Simulation summary

Within r²SCAN+rVV10, a free-standing (0001) film of 5 cation layers cut from wurtzite (P63mc) AlN (bare, faces named by its polarization as cut) (remark: not checked against measurements; the film left that phase as it relaxed, and what it became depends on the search) is found to have a mean cation–N bond length for 3-coordinate N on the negatively polarized surface of 1.79 Å and a mean atoms-in-molecules (AIM) charge per N atom bonded to 3 cations at the negative (P−) polar face of -2.40 e.